| compound | system | method | remark | 0 K thermochemical threshold energy [eV] |
|---|---|---|---|---|
| the gas-phase dissociative ionization e⁻ + CF3CH2CH3 → CF3⁺ + C2H5 + 2 e⁻ | parent molecule: 1,1,1-trifluoropropane | r²SCAN-D4//ωB97X-D3(BJ) | - | 13.05 |
| gas-phase dissociative electron attachment e⁻ + InMe2(AsH3) → InMe(AsH3)⁻ + CH3 | - | PBE0-D3(BJ)//ωB97X-D3(BJ) | not checked against measurements | 0.95 |
| electron-induced dipolar dissociation of gaseous InH2F into H⁻ and InHF⁺ | - | PBE0-D3(BJ)//ωB97X-D3(BJ) | not checked against measurements | 9.93 |
| gas-phase dissociative ionization e⁻ + InH(OiPr) → InH + OiPr⁺ (rearranged) + 2 e⁻ | - | CCSD(T)//ωB97X-D3(BJ) | not checked against measurements | 7.60 |
| the gas-phase dissociative ionization e⁻ + CuF2 → CuF + F⁺ + 2 e⁻ | - | ωB97M-V//ωB97X-D3(BJ) | not checked against measurements | 21.18 |
| gas-phase dissociative electron attachment e⁻ + AlMeI2 → AlMeI + I⁻ | - | ωB97M-V//ωB97X-D3(BJ) | not checked against measurements | 0.61 |
| gas-phase reaction e + MnCl(CO)4 → CO⁺ + MnCl(CO)3 + 2e | - | r²SCAN-D4//ωB97X-D3(BJ) | not checked against measurements | 14.95 |
| gas-phase dissociative electron attachment e⁻ + InHMe → InH + CH3⁻ | - | PBE0-D3(BJ)//ωB97X-D3(BJ) | not checked against measurements | 1.23 |
| e + CoF2 → F + CoF+ + 2e (dissociative ionization, gas phase) | - | CCSD(T)//ωB97X-D3(BJ) | not checked against measurements | 14.10 |
| gas-phase dissociative electron attachment e⁻ + SiMe2(NC4H8) → SiMe2⁻ + NC4H8 | ligand: pyrrolidino | CCSD(T)//ωB97X-D3(BJ) | not checked against measurements | 2.45 |
| electron attachment to an isolated GaH(NH2) molecule with dissociation into neutral GaH and the NH2⁻ anion | - | PBE0-D3(BJ)//ωB97X-D3(BJ) | not checked against measurements | 1.65 |
| electron-impact polar dissociation of SeF gas to F⁻ + Se⁺ | - | ωB97M-V//ωB97X-D3(BJ) | not checked against measurements | 9.81 |
| the gas-phase ion-pair formation e⁻ + GeMe3(CH2Ph) → GeMe2(CH2Ph)⁺ + CH3⁻ + e⁻ | - | r²SCAN-D4//ωB97X-D3(BJ) | not checked against measurements | 9.30 |
| gas-phase dissociative electron attachment e⁻ + AlCl(OMe) → AlCl⁻ + OCH3 | - | PBE0-D3(BJ)//ωB97X-D3(BJ) | not checked against measurements | 2.48 |
| gas-phase dissociative electron attachment e⁻ + TiCpCl2 → TiCpCl⁻ + Cl | - | ωB97M-V//ωB97X-D3(BJ) | not checked against measurements; a ground state's spin is unsure | 3.89 |
| reaction SnH2(OH2)(g) + e⁻ → SnH2⁻(g) + H2O(g) | - | PBE0-D3(BJ)//ωB97X-D3(BJ) | not checked against measurements | -0.74 |